rev-vdW-DF2 gives a free-standing 2D crystal of Ti$_{2}$SnPtSe$_{8}$ in C2/m, no. 12 (1 ML) a work function of 5.39 eV.
r2SCAN predicts that a neutral Al vacancy (site 1 of 6) in GaAl3As4 in P3m1 (64-atom cell, from the pure elements) has a defect formation energy of 4.28 eV.
LDA+U gives a neutral K vacancy in KMnCl3 in P21/m (30-atom cell) (remark: not the ground state) a net spin moment of the cell of 29 μB and a largest spin moment on one atom of 4.682 μB.
HSE06 predicts that the (100) Rb$_{2}$MgCl$_{2}$Br$_{2}$ surface in I4/mmm, no. 139 (5.0 Å thick film) has a surface energy of 0.16 J/m².
MACE-MPA-0 (machine-learned potential) predicts that Mg$_{6}$AgAl in I4/mmm, no. 139 has a volume of 21.0 Å³ per atom.
LDA gives Zr$_{3}$Pt in Pm-3n, no. 223 a density of states within about 0.4 eV of the Fermi level of 1.104 states/eV per atom.
SCAN+rVV10 predicts that bismuth on the selenium site ($\mathrm{Bi_{Se}}$) (next to 3 Zr) in HfZrS$_{2}$Se$_{2}$ in P2/m, no. 10 (1 out of 8) (remark: doubtful) has a net spin moment of the cell of 0.052 μB and a largest spin moment on one atom of 0.011 μB.
rVV10 predicts that arsenic on the selenium site ($\mathrm{As_{Se}}$) in Pt$_{5}$S$_{8}$Se$_{2}$ in P-3m1, no. 164 (1 out of 6) has a substitution energy of 0.47 eV.
PBEsol gives the (110) surface of Nb8W in I4/mmm (20.8 Å film) a surface energy of 2.35 J/m².
r2SCAN gives germanium on the antimony site ($\mathrm{Ge_{Sb}}$) in Au$_{7}$AgIn$_{2}$Sb$_{2}$ in C2/m, no. 12 (1 out of 4) a substitution energy of 0.45 eV.
PBEsol gives Mg$_{4}$La$_{6}$BC in C2/m, no. 12 a volume of 27.5 Å³ per atom.
r²SCAN+SOC predicts that gallium on the indium site ($\mathrm{Ga_{In}}$) in NbIn in I4/mmm, no. 139 (1 out of 12) (remark: doubtful: the cells may differ in a second way, such as a distortion that only some of them made, so their differences needn't come from the stated change) has a density of states within about 0.4 eV of the Fermi level of 0.567 states/eV per atom.